Simulation summary

the reaction CH4* → CH3* + H* on Rh(100) / harmonic transition-state theory on RPBE//rev-vdW-DF2 (remark: the reactant is unbound in this method, so this means little) / log10 k_f(200 °C) in s⁻¹: 4.3 / log10 k_f(300 °C) in s⁻¹: 5.4 / log10 k_f(400 °C) in s⁻¹: 6.3
indium zinc oxide (amorphous, 5 In per 1 Zn), O atom (neighbours Zn at 1.92 Å (which has 4 O), In at 2.04 Å (4 O), In at 2.07 Å (5 O)), pristine, quenched model 4, 1 eV broadening, energies calibrated against the measured ZnO peak / LAK with a full core hole on r²SCAN geometries (remark: such values missed their lab check; a learned potential made the glass) / O K-edge onset energy (σ = 0.25 Mb): 531.42 eV / centroid energy of the O K-edge absorption spectrum between 528 and 548 eV: 538.60 eV / X-ray absorption peak energy E_p (O K edge, 1st of 4 peaks): 533.2 eV / photon energy of O K-edge absorption peak 2 of 4: 537.0 eV / energy of the 3rd of 4 absorption maxima at the oxygen K edge: 543.5 eV / O K-edge XANES peak energy (peak 4 of 4): 546.7 eV
indium zinc oxide (amorphous, 1 In per 1 Zn), O atom (neighbours Zn at 1.96 Å (which has 4 O), In at 2.11 Å (5 O), In at 2.17 Å (4 O), In at 2.37 Å (6 O); 2.52 Å from the defect) at an O vacancy (charge +2; the missing O was bonded to 4 In; nearest metals In at 2.2 Å, In at 2.3 Å, In at 2.4 Å, In at 2.8 Å and Zn at 3.2 Å) / LAK ΔSCF on r²SCAN geometries (remark: not checked against measurements; a learned potential made the glass; without the cell's charged background, about 0.2 eV higher per unit of positive charge) / ΔBE(O 1s) relative to the O mean in the defect-free film: 1.00 eV
AlN, Zr–Ti complex (Zr_Al–Ti_Al), charge 0, spin 1, about Cs symmetry, nucleus: Zr with 5 N at 2.03 to 2.70 Å, part of the defect, 2.81 Å from the atom with the most spin / PBEsol on HSE06 geometries (remark: hardly checked against measurements for such a metal; the ground state is unsure; much of the isotropic part may be the PAW potential's error; the isotropic part is numerically unsure by about 3 MHz; the orbital term is left out, and may be large; the isotropic part lacks core polarization) / a_iso(⁹¹Zr): 13.1 MHz
cubic Y2O3 (Ia-3), Sb on Y's site, charge -3, spin 1/2, on the Y site with 6 O at a mean 2.28 Å, about C2 symmetry, nucleus: Y with 6 O at 2.15 to 2.36 Å, 3.67 Å from the atom with the most spin, mean of 2 alike / r²SCAN on HSE06 geometries (remark: this charge is never the stable one; the isotropic part lacks core polarization) / isotropic part of the ⁸⁹Y hyperfine tensor: -3.23 MHz / Y-89 axial HFCC b (A∥ = a_iso + 2b): -0.91 MHz
fluorine substituting for oxygen in amorphous indium gallium zinc oxide (In:Ga:Zn = 1:1:4), O site originally coordinated by three Zn at 1.87, 1.92 and 1.93 Å and one In at 2.24 Å / DD-PBE0 (remark: a learned potential made the glass; not checked against measurements; one site in one model) / Fermi level, counted upwards from the conduction band minimum, at which the ion takes two electrons and parts into a neutral O vacancy and a distant ion (charge +1): -0.24 eV
monoclinic HfO2(-111) hydroxylated to 2.3 bridged and 2.3 terminal OH groups/nm², surface Hf atom (bonded to 6 O, and to Cl of the adsorbate; 1.5 Å below the adsorbate-free surface's top heavy atom) beside intact adsorbed GeCl4, coverage 0.76 × 10¹⁴ cm⁻² / r²SCAN on r²SCAN+rVV10 geometries (remark: at best metastable, as a reacted form is lower) / atoms-in-molecules (AIM) charge on Hf in the ground state: 2.63 e / Bader charge on Hf in the core-hole state, including the charge of the hole: 2.75 e
SiH3I(ads) → SiH3(ads) + I(ads) on C54-TiSi2(131) (Si/Ti termination, a < b < c) / optB88-vdW//rev-vdW-DF2 (remark: the same calculation in rev-vdW-DF2 missed its lab check; it probably has a faster way to split; no saddle, as the path falls straight to the products; the top lies below the separated reactants or products) / barrier along the proposed path, relative to the adsorbed reactant: -0.03 eV / E_max(proposed path) − E(gas-phase reactant): -1.73 eV
intermediate in aqueous H2O2 oxidation of the Si-Si bond of SiH(SiH3)2-SiH3, a silicon cluster model, 1 further explicit water, etchant at 1 mol/L, multistep oxidation; at this point: with the bond whole / B3LYP-D4/C-PCM / Si–Si distance to the leaving group: 2.359 angstrom
wurtzite ZnO (P63mc), Ir on Zn's site, charge 0, spin 3/2, about C3v symmetry, nucleus: O with 4 Zn at 1.96 to 1.98 Å, 5.02 Å from the atom with the most spin, mean of 6 alike / HSE (remark: the sign means little, as η is near 1) / eQV_zz/h at the ¹⁷O nucleus: 0.18 MHz / η_Q: 0.91
AlN (space group P63mc) with 1.39% Sn occupancy of the Al sites (6.7×10²⁰ Sn atoms per cm³), neutral dopants on a regular lattice, r2SCAN cell of the dopant-free crystal, SOC off / r²SCAN (remark: not checked against measurements) / M_tot per dopant: 1 μB / magnetic moment of the tin atom: 0.18 μB / moment carried by the atoms neighbouring tin: 0.47 μB
α-cristobalite SiO2 (101) with silanol number α_OH = 4.9 nm⁻² (single silanols), surface O atom (bonded to H and Si, and to Ga of the adsorbate; donating an H bond to O; 0.1 Å below the adsorbate-free surface's top heavy atom) beside the adsorbed product of the step O-GaCl2* + Sb(SiMe3)3 → O-GaCl(Sb(SiMe3)2)* + SiMe3Cl (earlier: GaCl3 monomer binds at O-H and loses Cl as HCl), coverage 0.61 × 10¹⁴ cm⁻² / r²SCAN+rVV10 (remark: the product may have lower forms) / d_O-H: 0.98 angstrom / d_O-Si: 1.68 angstrom / surface–adsorbate O–Ga bond length: 2.13 angstrom / H···O hydrogen-bond length (as donor): 2.13 angstrom